When the reaction Zn* + 2 Cl* + 2 PMe3(g) → Zn vacancy + ZnCl2(PMe3)2(g) at a top Zn atom (originally bonded to 4 Cl) on delta-ZnCl₂ (100) (1.82 nm² supercell) is calculated with RPBE//r2SCAN+rVV10 (remark: not checked against measurements), the overall reaction energy per atom removed is -0.07 eV.
We ran ωB97M-V//r2SCAN+rVV10 on the reaction Ni* + 2 Cl* + NH3(g) → Ni vacancy + NiCl(NH2)(g) + HCl(g) at a top Ni atom (originally bonded to 5 Cl) on NiCl₂ surface with (101̄4) orientation (1.44 nm² supercell) (remark: r2SCAN+rVV10 missed its lab check on which materials etch) and found that its overall reaction energy per atom removed is 4.44 eV.
We ran rev-vdW-DF2//r2SCAN+rVV10 on the reaction In* + 3 F* + 2 Hacac(g) → In vacancy + InF(acac)2(g) + 2 HF(g) at a top In atom (originally bonded to 3 O and 3 F) on F-terminated bixbyite In₂O₃(111) (3.4 F nm⁻²) (1.78 nm² supercell) (remark: r2SCAN+rVV10 missed its lab check on which materials etch) and found that its overall reaction energy per atom removed is 4.49 eV.
When the reaction Hf* + 4 F* + 3 Sn(acac)2(g) → Hf vacancy + HfF(acac)3(g) + 3 SnF(acac)(g) at a top Hf atom (originally bonded to 6 F) on HfF₄ surface with (100) orientation (1.52 nm² supercell) is calculated with ωB97M-V//r2SCAN+rVV10 (remark: r2SCAN+rVV10 missed its lab check on which materials etch), the overall reaction energy per atom removed is 2.68 eV.
We ran rev-vdW-DF2//r2SCAN+rVV10 on the reaction Ga* + 3 F* + 3 Al(CH3)3(g) → Ga vacancy + Ga(CH3)3(g) + 3 AlF(CH3)2(g) at a top Ga atom (originally bonded to 5 F) on five-coordinate site of GaF₃(011̄2) (2.01 nm² supercell) (remark: r2SCAN+rVV10 missed its lab check on which materials etch) and found that its overall reaction energy per atom removed is 0.27 eV.
We ran ωB97M-V//r2SCAN+rVV10 on the reaction Hf* + 4 F* + 3 Sn(acac)2(g) → Hf vacancy + HfF(acac)3(g) + 3 SnF(acac)(g) at a top Hf atom (originally bonded to already come out onto the surface, 6.3 Å from its site, and has 6 F) on fluorinated m-HfO₂(1̄11) with 18.3 F/nm² (after surface restructuring, in a cell of 1.31 nm²) (remark: r2SCAN+rVV10 missed its lab check on which materials etch; the surface has many rebuilt forms, and lower ones may exist; the surface is metastable, as it has a lower form) and found that its overall reaction energy per atom removed is 1.94 eV.
When the reaction Hf* + 4 F* + HCl(g) → Hf vacancy + HfF3Cl(g) + HF(g) at a top Hf atom (originally bonded to 6 F) on HfF₄ (amorphous) (1.39 nm² supercell) is calculated with r2SCAN+rVV10 (remark: this method missed its lab check on which materials etch; one site of one small amorphous model), the overall reaction energy per atom removed is 3.18 eV.
When the reaction Al* + 3 F* + SiBr4(g) → Al vacancy + AlF2Br(g) + SiFBr3(g) at a top Al atom (originally bonded to 5 F) on alpha-AlF₃ (011̄2), 5-fold coordinated site (1.92 nm² supercell) is calculated with RPBE//r2SCAN+rVV10 (remark: r2SCAN+rVV10 missed its lab check on which materials etch), the overall reaction energy per atom removed is 2.97 eV.